Simulation summary

LC-ωPBE gives a Si dangling bond back-bonded to three N atoms near the interface of Si₃N₄ on the polar faces of GaN (1.0 Å into the amorphous Si3N4 from interface 2, the N face, (000-1), of GaN against Si3N4, total charge 0, reaction: Si• + HF → Si-F + H) (remark: one path at one site in one model; the released atom ends up bonded, not free; not checked against measurements) a forward energy barrier of 0.27 eV. RPBE gives a regular Al-O bond near the interface of amorphous HfO2 on amorphous Al2O3 (0.3 Å into the amorphous Al2O3 from interface 2, total charge 0, reaction: among the atoms of Al-O + H2, a step that breaks H-H and forms Hf-H, Hf-H and O-H) (remark: one path at one site in one model; a more direct path may be much lower; not checked against measurements) a forward energy barrier of 1.54 eV and a back-reaction barrier, Eb,rev of 0.42 eV. r²SCAN+rVV10 gives an O vacancy near the interface of monoclinic HfO2(001) on amorphous SiO2 (5.9 Å into the monoclinic HfO2 from interface 1, total charge 0, reaction: among the atoms of the O vacancy + H2, a step that breaks Hf-H, Hf-H and Hf-H and forms Hf-H and Hf-H) (remark: one path at one site in one model; a more direct path may be much lower; not checked against measurements) a forward energy barrier of 0.26 eV and a back-reaction barrier, Eb,rev of 0.14 eV. HISS predicts that regular Zn-O bonding site near the all-amorphous interface of HfO₂ on InGaZnO₄ (0.4 Å into the amorphous HfO2 from interface 1, total charge 0, reaction: among the atoms of Zn-O + HF, a step that breaks Ga-O, Ga-O, Zn-O, Zn-O, O-H, Hf-O and Hf-O and forms Zn-O, O-H and Hf-O) (remark: one path at one site in one model; a more direct path may be much lower; more than one step, with one saddle converged; not checked against measurements) has a forward energy barrier of 2.18 eV and a back-reaction barrier, Eb,rev of 2.55 eV. r²SCAN+rVV10 predicts that a Si dangling bond (backed by three Si, a centre of the Pb family) near the interface of nitrided SiO2 on Si(001) (1.0 Å into the Si from interface 1, total charge 0, reaction: Si• + H2 → Si-H + H) (remark: one path at one site in one model; the released atom ends up bonded, not free; the same calculation in HSE06 missed its lab check) has a forward energy barrier of 0.24 eV, a back-reaction barrier, Eb,rev of 0.26 eV and a reaction energy of -0.02 eV. HISS gives an O vacancy in the near-interface region of SiO₂ on polar-face GaN (3.0 Å into the amorphous SiO2 from interface 1, the Ga face, (0001), of GaN against SiO2, total charge 0, reaction: Si-Si + H2 → Si-H + H-Si) (remark: one path at one site in one model; may include a change elsewhere in the stack; not checked against measurements) a forward energy barrier of 2.87 eV, a back-reaction barrier, Eb,rev of 3.08 eV and a reaction energy of -0.21 eV. DFT-HSE06 gives ordinary oxygen site in the vicinity of the interface of amorphous HfO₂ on amorphous In₃GaZn₂O₈ (1.2 Å into the amorphous HfO2 from interface 2, total charge +1, reaction: O-H → H on another O, sought towards the channel's middle) (remark: one path at one site in one model; not checked against measurements) a forward energy barrier of 0.30 eV, a back-reaction barrier, Eb,rev of 0.07 eV and a reaction energy of 0.23 eV. DFT-HSE06 gives ordinary oxygen site in the vicinity of the interface of amorphous HfO₂ on amorphous InGa₃Zn₂O₈ (1.7 Å into the amorphous InGa3Zn2O8 from interface 2, total charge +1, reaction: O-H → H on another O, sought towards the channel's middle) (remark: one path at one site in one model; not checked against measurements) a forward energy barrier of 0.45 eV, a back-reaction barrier, Eb,rev of 1.09 eV and a reaction energy of -0.65 eV. DFT-HSE06 predicts that a Ga dangling bond back-bonded to three N atoms near the interface of SiO₂ on the polar faces of Al₀.₂₅Ga₀.₇₅N (0.6 Å into the Al0.25Ga0.75N from interface 1, the metal face, (0001), of Al0.25Ga0.75N against SiO2, total charge +1, reaction: Ga-H + H on an anion → bare Ga + H2) (remark: one path at one site in one model; the reactants have a lower arrangement; not checked against measurements) has a forward energy barrier of 0.37 eV and a reaction energy of 0.26 eV. HISS gives model 2 of the a-SiO₂/a-InGaZnO₄ interface with a nearby oxygen vacancy (5.4 Å into the amorphous SiO2 from interface 1, total charge 0, reaction: Si-Si + NH3 → Si-NH2 + H-Si) (remark: one path at one site in one model; not checked against measurements) a forward energy barrier of 2.81 eV, a back-reaction barrier, Eb,rev of 2.21 eV and a reaction energy of 0.60 eV. RPBE gives a Si-centred dangling bond with C₃ back-bonds near the nitrogen-incorporated SiO₂/4H-SiC polar-face interfaces (0.7 Å into the 4H-SiC from interface 1, the Si face, (0001), of 4H-SiC against nitrided SiO2, total charge 0, reaction: Si• + HF → Si-F + H) (remark: one path at one site in one model; the reactants have a lower arrangement; not checked against measurements) a forward energy barrier of 0.84 eV. HSE06+D3(BJ) gives a vacant N site near the interface between a monolayer of MoS₂ and its h-BN overlayer (1.8 Å into the h-BN from interface 1, total charge +1, reaction: the N vacancy + H2 → 2 H on its cations) (remark: one path at one site in one model; an end point may not be fully relaxed; may include a change elsewhere in the stack; not checked against measurements) a forward energy barrier of 0.10 eV, a back-reaction barrier, Eb,rev of 2.04 eV and a reaction energy of -1.94 eV. DFT-r2SCAN predicts that Si dangling bond with two Si and one O back bonds near the interface of Si(001) with a HfO₂/SiO₂ stack (0.6 Å into the Si from interface 1, the upper (001) face of Si against SiO2, total charge 0, reaction: Si-F + H2O → Si-OH + HF) (remark: one path at one site in one model; not checked against measurements) has a forward energy barrier of 1.22 eV, a back-reaction barrier, Eb,rev of 2.76 eV and a reaction energy of -1.54 eV. HISS gives a Si dangling bond (backed by two Si and one Ge) near the interface of SiO2 on Si0.5Ge0.5(001) strained to Si (0.8 Å into the Si0.5Ge0.5 from interface 2, total charge 0, reaction: Si• + H2 → Si-H + H) (remark: one path at one site in one model; the released atom ends up bonded, not free; the same calculation in HSE06 missed its lab check) a forward energy barrier of 1.14 eV. HISS predicts that missing O atom near the interface of amorphous ZrO₂ with amorphous SiO₂ (0.3 Å into the amorphous ZrO2 from interface 1, total charge 0, reaction: the O vacancy + H2 → 2 H on its cations) (remark: one path at one site in one model; the H2 is bound to the site; the reactants have a lower arrangement; not checked against measurements) has a forward energy barrier of 0.19 eV and a reaction energy of -1.30 eV. HISS gives ordinary oxygen site in the vicinity of the interface of amorphous Al₂O₃ on amorphous In₃GaZn₂O₈ (0.6 Å into the amorphous In3GaZn2O8 from interface 2, total charge +1, reaction: O-H → H on another O, sought towards the channel's middle) (remark: one path at one site in one model; not checked against measurements) a forward energy barrier of 0.34 eV, a back-reaction barrier, Eb,rev of 0.73 eV and a reaction energy of -0.40 eV.